r²SCAN gives a neutral vacancy on the B sublattice in hexagonal TaB₂ (tantalum-rich, 24 atoms/cell) a formation energy E_f of -1.39 eV.
BLYP gives a neutral vacancy on the Rh sublattice in NiRhAs [P4/nmm, tetragonal] (24-atom supercell, elemental reference states) (remark: doubtful: it includes the strain energy of another functional's geometry) a formation energy E_f of -0.30 eV.
LDA gives a neutral C interstitial in Pd3Cu [I4/mmm] (32-atom cell, Pd-rich) (remark: doubtful: it includes the strain energy of another functional's geometry) a formation energy E_f of 0.52 eV.
SevenNet-l3i5 (machine-learned potential) predicts that a neutral Ge vacancy (site 2 of 2) in Si3CGe2 [P3m1] (24-atom cell, from the pure elements) has a formation energy E_f of 0.87 eV.
PBEsol gives a neutral Al-on-In antisite (site 2 of 2) in In2GaAlS6 [R3] (30-atom cell, from the pure elements) a formation energy E_f of -1.07 eV.
r²SCAN gives neutral antisite Al on the Ga sublattice in AlGaPSb [Cm, monoclinic] (36-atom supercell, -1.5% in-plane biaxial strain, (101̄0)-oriented in the ordered crystal's frame, pure-element reservoirs) a formation energy E_f of -0.11 eV.
r²SCAN gives a neutral vacancy on the Sb sublattice (site 3 of 4) in Ga₃PSb₂ [P3m1, trigonal] (36-atom supercell, elemental reference states) (remark: doubtful: it includes the strain energy of another functional's geometry) a formation energy E_f of 2.93 eV.
LDA gives neutral antisite S on the Hg sublattice (site 1 of 2) in ordered Cd₀.₆Hg₀.₄S [R3m, rhombohedral] (30-atom supercell, elemental reference states) (remark: doubtful: it includes the strain energy of another functional's geometry) a formation energy E_f of 2.00 eV.
PET-OMAD-S (machine-learned potential) gives a neutral vacancy on the N sublattice in HfN [P6₃/mmc, hexagonal] (nitrogen-rich, 36 atoms/cell) a formation energy E_f of 3.39 eV.
PBE gives the neutral H interstitial in TaHfC₂ [R3̄m, rhombohedral] (28-atom supercell, elemental reference states) (remark: doubtful: it includes the strain energy of another functional's geometry) a formation energy E_f of 1.72 eV.
PET-OMat-S (machine-learned potential) predicts that a neutral In vacancy (next to 2 As and 2 P) in In4P2AsSb [Amm2] (32-atom cell, from the pure elements) has a formation energy E_f of 3.18 eV.
rev-vdW-DF2 predicts that a neutral native O interstitial in ordered Sn₀.₅Ge₀.₅O [P4/nmm, tetragonal] (32-atom supercell, elemental reference states) has a formation energy E_f of -2.30 eV.